GGA-PBEsol predicts that CuBC4N4 (space group No. 215) has a bulk modulus of 72 GPa. PET-OMat-S (machine-learned potential) predicts that AlRu2Y3 (space group No. 123) has a bulk modulus of 84 GPa. MACE-MPA-0 (machine-learned potential) predicts that NiPt2Ta (space group No. 59) has a bulk modulus of 258 GPa. r²SCAN predicts that GdSb2O4Cl (space group No. 123) has a bulk modulus of 84 GPa. PET-OMat-S (machine-learned potential) predicts that Ba2Mg2Sb3 (space group C2/m) has a bulk modulus of 32 GPa. PET-OMat-S (machine-learned potential) predicts that Bi4Ti4Cd3Mg (space group No. 38) has a bulk modulus of 59 GPa. PET-OMat-S (machine-learned potential) predicts that Ni3PtS6 (space group No. 148) (R-3 order with 50% unlike pairs) has a bulk modulus of 117 GPa. GGA-PBEsol gives InCuPdZr (space group No. 216) (on the lattice of TiPdCuIn) a bulk modulus of 211 GPa. r²SCAN predicts that SnSc4Se3 (space group No. 65) (on the lattice of Sc4GeSe3) has a bulk modulus of 96 GPa. PET-OMat-S (machine-learned potential) gives Cu9MnNb2 (space group No. 123) (remark: not the ground state) a bulk modulus of 139 GPa. r²SCAN gives Ru4CoNi3 (space group Imm2) a bulk modulus of 269 GPa. MACE-MPA-0 (machine-learned potential) predicts that SrVSb2 (space group R-3m) (remark: doubtful: it relaxed to a cell whose proportions differ from the given one's by over 8%) has a bulk modulus of 51 GPa. r²SCAN predicts that RhV (space group No. 51) (on the lattice of TaRh) has a bulk modulus of 112 GPa. Measurements on TaKO3 (Pm-3m) find a bulk modulus of 230 GPa. r²SCAN predicts that cubic perovskite TaKO3 has a bulk modulus of 210 GPa. GGA-PBEsol predicts that Zr2BAs (space group No. 63) has a bulk modulus of 140 GPa. PET-OMat-S (machine-learned potential) gives In2Al5As4Bi3 (space group R3m) a bulk modulus of 46 GPa. HSE gives CoWTaTi (space group No. 216) a bulk modulus of 220 GPa. r²SCAN predicts that NaKRbSb (space group No. 186) has a bulk modulus of 15 GPa. PET-MAD-S 1.6+D3(BJ) (machine-learned potential) gives LaSrAsSe (space group No. 5) a bulk modulus of 52 GPa. PET-OMat-S (machine-learned potential) gives Gd2Ni8SnGe (space group Immm) a bulk modulus of 131 GPa. PET-OMat-S (machine-learned potential) predicts that PdPtMg4Ge2 (space group No. 187) has a bulk modulus of 82 GPa. PET-OMat-S (machine-learned potential) predicts that Pt2Nb (space group No. 227) has a bulk modulus of 234 GPa. SevenNet-0 (machine-learned potential) predicts that Hg2MgSe3 (space group No. 9) has a bulk modulus of 43 GPa. r²SCAN gives MgCd3Se4 (space group No. 160) a bulk modulus of 51 GPa. optB88-vdW gives ZnKP (space group No. 187) a bulk modulus of 48 GPa. r²SCAN predicts that V2Ti3N4 (space group No. 12) (at 4 GPa) has a bulk modulus of 275 GPa. HSE predicts that MoLu6O12 (space group No. 148) (on the lattice of Sc6MoO12) has a bulk modulus of 272 GPa. BLYP predicts that Pd2HfLi (space group No. 225) (on the lattice of MgHfPd2) has a bulk modulus of 86 GPa. EAM (force field) predicts that Co3Pt2 (space group No. 164) has a bulk modulus of 216 GPa. GGA-PBEsol predicts that NiPt2Zr3Ge3 (space group No. 156) has a bulk modulus of 155 GPa. HSE predicts that MnCrMo2 (space group No. 225) has a bulk modulus of 286 GPa. CHGNet 0.3.0 (machine-learned potential) gives Cd3Mg2S5 (space group No. 119) a bulk modulus of 50 GPa.